Within PBEsol+DMFT, a CoPt2Pd(11-20) slab (R-3m) (t_film = 4.1 Å) is found to have a largest lasting magnetic moment of any d shell in the paramagnetic regime of 1.810 μB and a maximum instantaneous local moment of a d shell of 2.025 μB. CsIO3 (Pmn2_1) was studied in r²SCAN, where its a equals 6.631 Å, its cell length b equals 4.666 Å, its unit cell dimension c equals 6.616 Å, its ρ equals 4.994 g/cc, its average nearest-neighbor distance ⟨d_NN⟩ equals 2.095 Å and its average distance d_avg from Cs to the 12 nearest atoms equals 3.340 Å. When CsIO3 (cubic, Pm-3m) is measured, the density is 4.85 g/cm³. Within PBEsol, YCoGa (P-62m) is found to have a calculated bandgap energy of 0.00 eV. Y8In3GaO2 (Pm) was studied in r²SCAN, where its density of states within about 0.4 eV of the Fermi energy equals 0.478 states/eV per atom and its mixing energy relative to Y4In2O and Y4Ga2O in the P21/m structure equals -2.853 meV atom⁻¹.